BLYP run on Ag2MoO4 in Fd-3m (remark: of the electrons alone, at long wavelengths) finished: refractive index (RI) = 2.19, Δn = 0.000
BLYP run on alpha-lithium orthoborate (remark: of the electrons alone, at long wavelengths) finished: refractive index (RI) = 1.60, Δn = 0.0828
HSE06 hybrid DFT run on bismuth orthosilicate in I-43d (remark: of the electrons alone, at long wavelengths) finished: refractive index (RI) = 1.92, Δn = 0.000; vs measured: refractive index = 2.05 (eulytine, at 589 nm)
revPBE+D3 run on natisite-type Li2TiGeO5 (remark: of the electrons alone, at long wavelengths) finished: refractive index (RI) = 1.93, Δn = 0.0913